Calculated properties

| Crystal | Theory | Remark | Result |
|---|---|---|---|
| a-HfO2 covered by crystalline Ti, with 7 O/nm² at the interface | r2SCAN | a learned potential made the glass; this method failed its lab check | effective gate work function φ_m,eff 3.757 eV |
| AlAs(001) contacted by CoSi | r²SCAN with HSE06 band edges | this method failed a lab check: a barrier's change between two contacts on one III–V crystal; this method failed a lab check: a barrier's change between two nitrides or other such compounds on Si or Ge | electron barrier height 0.97 eV; hole barrier height 1.03 eV |
| rock salt-type SrO(110) covered by Pt3Sn(111) | r²SCAN+rVV10 | - | equilibrium interfacial distance d_0 2.52 Å |
| Re-terminated rhenium diboride-type ReB2(0001) covered by Ir(111) | r²SCAN+rVV10 | - | work of separation (WoS) 5.68 J/m2; work of adhesion (limited to the metal's work of cohesion) 5.68 J/m2; Young contact angle θ_Y 17 degrees; equilibrium interfacial distance d_0 2.23 Å |
| TiSi2 on 4H-SiC(000-1) | r2SCAN | - | interfacial energy σ 2.37 J/m2 |
| Si(100) contacted by Ni3Si, with O segregated at the interface | r2SCAN | - | interfacial energy σ -0.07 J/m2 |
| tetragonal Mo5Si3(100)/tetragonal YB4(001) | r²SCAN+rVV10 | - | work of interfacial separation 3.92 J/m2; shortest film–substrate distance 2.06 Å; ΔΦ (film relative to the substrate) -0.34 eV |
| BP(001) contacted by NbC | r2SCAN | - | interfacial energy σ 1.44 J/m2 |
| a-ZrO2 covered by Y3Zn | r²SCAN with HSE06 band edges | a learned potential made the glass; doubtful | hole barrier height 4.286 eV |
| molybdenum disilicide-type WSi2(110) covered by Pd(111) | r²SCAN+rVV10 | - | equilibrium interfacial distance d_0 2.05 Å |
| P42/mnm MgF2(110) on F-43m BeSe(110) | r²SCAN+rVV10 with HSE06 band edges | - | valence band lineup (film measured from the substrate) -5.58 eV; conduction band lineup (film measured from the substrate) 0.71 eV |
| a-ZrO2 covered by crystalline AlW, with 7 O/nm² at the interface | r2SCAN | a learned potential made the glass | separated-electrode WF 5.079 eV; rigid work of separation 3.095 J/m2 |
| amorphous SiO2/largely crystalline HfO2 with a mixed oxide layer of 50% Ac and 50% Ge | r2SCAN | a learned potential made the glass | threshold-voltage change (ΔV_TH) -0.442 V; extra thickness 3.012 Å; ΔE per cation vs. crystalline oxide -0.364 eV |
| cubic Co2MnSi(211)/X1-La2SiO5(10-1) | r²SCAN+rVV10 | - | shortest film–substrate distance 1.82 Å; interfacial dipole shift 1.35 eV |
| orthorhombic NiSi(111)/tetragonal CdZnTe2(100) [zincblende (110)] | r²SCAN+rVV10 | - | shortest film–substrate distance 2.44 Å; interfacial dipole shift 0.09 eV |
| tetragonal TiAlN2(001) [rock salt (100)] deposited on half-Heusler YNiSb(100) | r²SCAN+rVV10 with HSE06 band edges | this method failed a lab check: a barrier's change between two metals on one substrate | electron barrier height 0.12 eV; hole barrier height 0.28 eV |
| fcc Co(100)/cubic SrTiO3(100) | r²SCAN+rVV10 | - | shortest film–substrate distance 1.99 Å; interfacial dipole shift 0.24 eV |
| Si(100) contacted by Lu3Si5, with C segregated at the interface | r2SCAN | - | interfacial energy σ 1.03 J/m2 |
| a-HfO2 covered by crystalline Pt3Al, with 2 O/nm² at the interface | r2SCAN | a learned potential made the glass | separated-electrode WF 5.508 eV; rigid work of separation 2.602 J/m2 |
| Pm-3m BaNbO3(100) on R-3m Ba2NF(10-14) | r²SCAN+rVV10 | this method failed a lab check: work of separation | work of interfacial separation 2.90 J/m2 |
| trigonal PtSe2(0001) deposited on tetragonal AlGaAs2(112) [zincblende (110)] | r²SCAN+rVV10 with HSE06 band edges | this method failed a lab check: a barrier's change between two metals on one substrate | electron barrier height 1.10 eV; hole barrier height 0.65 eV |
| cubic BP(110)/orthorhombic Ca3SiO(001) | r²SCAN+rVV10 | - | work of interfacial separation 1.04 J/m2; shortest film–substrate distance 2.94 Å; interfacial dipole shift 2.79 eV |
| R-3m B6As(0001) on Pa-3 SrN2O6(111) | r²SCAN+rVV10 | - | work of interfacial separation 2.16 J/m2; shortest film–substrate distance 1.30 Å; interfacial dipole shift -1.20 eV |
| Fm-3m Ni(111) on P63/mmc AuSn(0001) | r²SCAN+rVV10 | - | shortest film–substrate distance 2.53 Å; ΔΦ (film relative to the substrate) 0.14 eV |